Sr2AuCu (P2_1/m, monoclinic), (010) face, 6.7 Å film / r2SCAN+SOC (remark: doubtful: it includes the strain energy of another functional's geometry) / surface energy per unit area 0.7 J m⁻²